Computed values

We ran PBE on CoNiSi4 (P4/mmm) (1 + 1 superlattice) and found that its volume is 13.0 Å³ per atom.
We ran PBE+D3(BJ) on ZrSnS2SeTe (P3m1) ((2,2) superlattice) and found that its volume is 25.0 Å³ per atom.
We ran PET-MAD-S 1.6 (machine-learned potential) on LuSbPNF2 (Pm) ((2,2) superlattice) and found that its volume is 18.0 Å³ per atom.
We ran PBE on BaSrHf2O6 (P4/mmm) and found that its volume is 14.5 Å³ per atom.
We ran PET-OMat-S (machine-learned potential) on EuSrAu2As2 (P-3m1) and found that its volume is 24.8 Å³ per atom.
When FeCoNi (Pmm2) ((1,1) superlattice) is calculated with PBE, the volume is 11.1 Å³ per atom.
We ran PBE on Y2TlInO2Se2 (Pmm2) (1 + 1 superlattice) and found that its volume is 29.1 Å³ per atom.
We ran MACE-MPA-0 (machine-learned potential) on Sn3S2Se (P-3m1) and found that its volume is 26.0 Å³ per atom.
We ran WC on CuPt-ordered Ga2PAs (R3m) and found that its volume is 21.8 Å³ per atom.
We ran PET-OMat-S (machine-learned potential) on TaMoN2 (P-6m2) and found that its volume is 10.6 Å³ per atom.
We ran PET-MAD-S 1.6 (machine-learned potential) on AgPt (P3m1) (4 + 4 superlattice) and found that its volume is 16.2 Å³ per atom.
We ran PBE on AlGaP2 (P-4m2) ((3,3) superlattice) and found that its volume is 20.9 Å³ per atom.
We ran PBE on Fe2SeTe (P-6m2) and found that its volume is 17.5 Å³ per atom.
When HfSeS (P3m1) ((3,3) superlattice) is calculated with PET-OMAD-S+D3(BJ) (machine-learned potential), the volume is 21.3 Å³ per atom.
We ran rev-vdW-DF2 on HfSTe (P3m1) and found that its volume is 26.2 Å³ per atom.
When TiVGe2Si2 (F222) ((1,1) superlattice) is calculated with r2SCAN, the volume is 14.1 Å³ per atom.